## interstitial H in amorphous InGaZnO4, charge -1, with H bonded to In at 1.80 Å, In at 2.16 Å, and 2.48 Å from the nearest O
r2SCAN meta-GGA results
remark: a learned potential made the glass; this method's wavenumbers just missed their lab check
highest harmonic wavenumber of H: 1584 cm⁻¹
Bader charge of H: -0.44 e